Simulation summary

Compound	Symmetry	Case	Functional	Strain energy per atom [meV/atom]	Direction-averaged in-plane stress σip (positive for tension) [GPa]
AlInGa2O6	P-3m1, no. 164	-1% biaxial strain in the (0001) plane	PET-MAD-S 1.6 (machine-learned potential)	3.049	-4.690